{"compound": "RhCe", "space_group": "Cmcm, #63", "method": "r²SCAN", "principal EFG component V_zz at the Rh site [×10²¹ V/m²]": -13.5, "rhodium electric field gradient (EFG) asymmetry parameter": 0.36}
{"compound": "In2TiO3", "space_group": "Pnma", "method": "r²SCAN+U", "mean atoms-in-molecules (AIM) basin volume for In [Å^3]": 27.5, "mean atoms-in-molecules (AIM) basin volume for Ti [Å^3]": 7.6, "mean atoms-in-molecules (AIM) basin volume for O [Å^3]": 14.9}
{"compound": "GaLa2Ge", "space_group": "Amm2, #38", "method": "r²SCAN", "reflectance (λ = 450 nm) [%]": 50, "reflectance (λ = 550 nm) [%]": 48, "reflectance (λ = 633 nm) [%]": 48, "reflectance (λ = 650 nm) [%]": 48}
{"compound": "Bi(N3)3 (bismuth triazide)", "space_group": "P-1, #2", "method": "r²SCAN+rVV10", "per-atom electron population of the occupied Bi(6s) states": 1.9, "centroid of the occupied Bi 6s PDOS (E_VBM = 0) [eV]": -9.35, "per-atom electron population of the occupied Bi(6p) states": 1.6, "centroid of the occupied Bi 6p PDOS (E_VBM = 0) [eV]": -5.11, "per-atom electron population of the occupied N(2p) states": 3.2, "centroid of the occupied N 2p PDOS (E_VBM = 0) [eV]": -4.75}
{"compound": "Li2KBO3", "space_group": "Pnma, #62", "method": "r²SCAN", "shear modulus μ [GPa]": 22.7, "elastic modulus (E) [GPa]": 59.4, "Poisson's ratio": 0.31, "crystal density [g cm⁻³]": 2.28, "B [GPa]": 50.6, "universal anisotropy factor A_U": 0.58, "expt.": "density = 2.25 g/cm³ (single crystal, calculated from the measured cell, X-ray diffraction)"}
{"compound": "rock-salt terbium bismuthide", "method": "r²SCAN+rVV10", "interband part of Im ε(ω) at a photon energy of 3 eV": 13, "interband part of Im ε(ω) at a photon energy of 5 eV": 9.1}
{"compound": "AlTlBr4", "space_group": "P2/c, #13", "method": "HSE06", "computed energy band gap [eV]": 4.96}
{"compound": "SnFrAs", "space_group": "P63mc, #186", "method": "r²SCAN+rVV10", "per-atom electron population of the occupied Sn(5s) states": 1.6, "centroid of the occupied Sn 5s PDOS (E_VBM = 0) [eV]": -6.74, "per-atom electron population of the occupied Sn(5p) states": 2.4, "centroid of the occupied Sn 5p PDOS (E_VBM = 0) [eV]": -2.88, "per-atom electron population of the occupied As(4s) states": 1.7, "centroid of the occupied As 4s PDOS (E_VBM = 0) [eV]": -10.73}
{"compound": "VCoKS3", "space_group": "P21/m, #11", "method": "r²SCAN", "average volume per atom [Å^3/atom]": 19.9}
{"compound": "Al4Cu3PtLa2", "space_group": "P-4m2, #115", "method": "r²SCAN", "average net Bader charge per La atom [e]": 1.51, "average net Bader charge per Pt atom [e]": -2.51, "average net Bader charge per Cu atom [e]": -1.64, "average net Bader charge per Al atom [e]": 1.11}
{"compound": "Be2ZnBaF8", "space_group": "C2/m, #12", "method": "r²SCAN", "average net Bader charge per Ba atom [e]": 1.77, "average net Bader charge per Zn atom [e]": 1.55, "average net Bader charge per Be atom [e]": 1.78, "average net Bader charge per F atom [e]": -0.86}
{"compound": "Al8Cu3Ca3", "space_group": "C2/m, #12", "method": "r²SCAN", "reflectance (λ = 450 nm) [%]": 62, "reflectance (λ = 550 nm) [%]": 61, "reflectance (λ = 633 nm) [%]": 63, "reflectance (λ = 650 nm) [%]": 62}
{"compound": "Sn4Mn4La3", "space_group": "Immm, #71", "method": "r²SCAN", "DOS at the Fermi level (SOC included) [per eV per atom]": 0.49}
{"compound": "Sr2RaS3", "space_group": "P-3m1, #164", "method": "r²SCAN+rVV10 shifted to the HSE06 gap", "n(E ⊥ c) at 589 nm": 2.17, "refractive index along the c axis at 589 nm": 2.18}
{"compound": "Ni3Ir", "space_group": "P63/mmc", "method": "r²SCAN", "heat of formation [eV/atom]": 0.04}
{"compound": "Mg2Sn (magnesium stannide)", "space_group": "Pnma, #62", "method": "r²SCAN", "Re ε_r at 633 nm wavelength": 19, "ε″(633 nm)": 34}